DFT results

| compound | space group | case | theory | remark | result |
|---|---|---|---|---|---|
| Sn3Si5C6Ge2 | R3m | - | r2SCAN+SOC | doubtful: it includes the strain energy of another functional's geometry | E_f 0.4 eV atom⁻¹ |
| Mo3VS6Se2 | P-6m2, #187 | point defect Ta(Mo) (site 2 of 2), 1 of 9 replaced | HSE06 hybrid DFT | doubtful: the moment doesn't fit the electron count, so bands are partly filled on this k-mesh | calculated electronic gap between occupied and empty levels 0.000 eV; net μ_spin per cell 3.111 μB; largest atomic spin magnetic moment 1.190 μB |
| YHOSe | P2_1/m, #11 | (010) facet, t_film = 17.8 Å | HISS | - | E_vac − E_VBM 5.5 eV |
| SrTiSi2O7 | Cmcm, #63 | - | DD-RSH-CAM | - | calculated widest gap in the density of states around EF 8.584 eV; calculated electronic gap between occupied and empty levels 8.584 eV |